1. CoPtCu (space group P4mm), (110) surface, 7.6 Å film: r2SCAN D(E) averaged from about 0.2 eV below to about 0.2 eV above EF 0.656 states/eV per atom, electron spin polarization in an energy window around EF -39.63 %, largest atomic spin magnetic moment 2.151 μ_B